Simulation summary

Compound  System  Functional  Remark  Result
reaction Mo(PhMe)2* → Mo(cyclo[C(CH2)CHCHCHCHCH])(PhMe)* + H* on Mo(110) precovered with 9.1 O per nm²  simulation cell of 1.75 nm² in the surface plane  optB88-vdW//rev-vdW-DF2  the same calculation in rev-vdW-DF2 missed its lab check on clean surfaces' barriers; includes a transfer of charge that depends on the cell, and is probably overstated; the barrier may be too high, as the path starts above the reactants' lowest state; the layer rearranges into a higher form than its reference, and a lower one may exist  activation barrier from the adsorbed reactant 1.54 eV
decomposition of adsorbed SiHBr2 to adsorbed SiHBr and adsorbed Br on the silicon-terminated (10-11) face of hexagonal MoSi2  -  RPBE//rev-vdW-DF2  the surface itself rearranges; a bond is so stretched that an adsorbate may be little more than its pieces; the path may not begin at the reactant's pose  activation barrier from the adsorbed reactant 0.29 eV
dissociation of adsorbed HCOOH into adsorbed HCOO and H on the Ir(211) surface precovered with 1.6 MeCp ligands per nm²  simulation cell of 1.82 nm² in the surface plane  r2SCAN+rVV10//rev-vdW-DF2  the same calculation in rev-vdW-DF2 missed its lab check on clean surfaces' barriers  activation barrier from the adsorbed reactant 0.19 eV; reverse activation barrier from the separately adsorbed products 1.58 eV
reaction Ru(dmbd)(CO)3* → Ru(dmbd)(CO)2* + CO* on Ru(0001) precovered with 7.5 CO per nm²  1.59 nm² cell, dmbd: 2,3-dimethylbutadiene  optB88-vdW//rev-vdW-DF2  the same calculation in rev-vdW-DF2 missed its lab check on clean surfaces' barriers  activation barrier from the adsorbed reactant 0.16 eV; energy of the transition state relative to the gas-phase reactant -2.94 eV; energy of the transition state less that on the clean surface, both relative to the gas 0.42 eV
breakdown of Hf(HF)(NH)F3 already adsorbed on Hf/N-terminated HfN(100) into Hf(NH)F3* and HF*  -  RPBE//rev-vdW-DF2  freeing the products takes more than this barrier; a reactant or product has no intact minimum  activation barrier from the adsorbed reactant 0.21 eV
(CH3)2NNH2* → CH3N(CH2)NH2* + H* on Rh(111) already carrying 6.0 × 10¹⁴ Cl adatoms/cm²  simulation cell of 1.01 nm² in the surface plane  optB88-vdW//rev-vdW-DF2  the same calculation in rev-vdW-DF2 missed its lab check on clean surfaces' barriers  activation barrier from the adsorbed reactant 0.79 eV; energy of the transition state less that on the clean surface, both relative to the gas 0.02 eV
the reaction AlH3(N(CH3)3)* → AlH2(N(CH3)3)* + H* on Al-terminated RuAl(100) precovered with 1.9 chd per nm²  1.61 nm² cell, chd: 1,3-cyclohexadiene  r2SCAN+rVV10//rev-vdW-DF2  the same calculation in rev-vdW-DF2 missed its lab check on clean surfaces' barriers  activation barrier from the adsorbed reactant 0.87 eV; energy of the transition state relative to the gas-phase reactant -1.65 eV
CoSi2(110) surface reaction SiI2N(C(CH3)(NCH(CH3)2))(CH(CH3)2) → iPr-amd + SiI2 (Co/Si termination, all species adsorbed)  iPr-amd: N,N'-diisopropylacetamidinate  rev-vdW-DF2  this method missed its lab check; further bonds break past the saddle  activation barrier from the adsorbed reactant 0.66 eV
Al(CH3CH(CH2)CH3)F_ads → Al(CH3CH(CH2)CH3)_ads + F_ads on Al-terminated D023-ZrAl3(110)  -  r2SCAN+rVV10//rev-vdW-DF2  the same calculation in rev-vdW-DF2 missed its lab check  activation barrier from the adsorbed reactant 0.47 eV
loss of one H atom from adsorbed CCHCHCHC to the surface, forming CCHCHCC* and H*, on Si-terminated Mo5Si3(110)  -  r2SCAN+rVV10//rev-vdW-DF2  the same calculation in rev-vdW-DF2 missed its lab check; the barrier may be too low, as DFT didn't follow the whole path; a much lower path may exist  activation barrier from the adsorbed reactant 1.65 eV
H loss from SiH3N(CH3)2* to give SiH2N(CH3)2* and H* on the Si-terminated (112) facet of tetragonal-phase WSi2 already carrying 18.5 W adatoms per nm²  simulation cell of 1.24 nm² in the surface plane  optB88-vdW//rev-vdW-DF2  the same calculation in rev-vdW-DF2 missed its lab check on clean surfaces' barriers; a pose with a barely broken bond is lower; an adsorbed state may be short-lived; it may split as it lands; the saddle has no imaginary mode on a rigid slab; the layer is metastable  activation barrier from the adsorbed reactant 0.14 eV
the reaction CH3NH* → CH2NH* + H* on Al/Cu-terminated θ-CuAl2(101)  -  RPBE//rev-vdW-DF2  -  activation barrier from the adsorbed reactant 1.46 eV
loss of one H atom from adsorbed CHCHCHC to the surface, forming CCHCHC* and H*, on Al-terminated Ni2Al3(10-11)  -  rev-vdW-DF2  this method missed its lab check  activation barrier from the adsorbed reactant 1.67 eV
dissociation of adsorbed AlH into adsorbed Al and H on the Al-terminated NiAl(100) surface  -  r2SCAN+rVV10//rev-vdW-DF2  the same calculation in rev-vdW-DF2 missed its lab check  activation barrier from the adsorbed reactant 0.47 eV
the reaction Ni(CH2CHCH2)2* → Ni(CH2CHCH2)* + CH2CHCH2* on Ni/Si-terminated NiSi(111) precovered with 5.2 I per nm²  1.16 nm² cell  rev-vdW-DF2  this method missed its lab check on clean surfaces' barriers; the layer rearranges into a higher form than its reference, and a lower one may exist; the saddle has no imaginary mode on a rigid slab; the surface itself rearranges  activation barrier from the adsorbed reactant 0.30 eV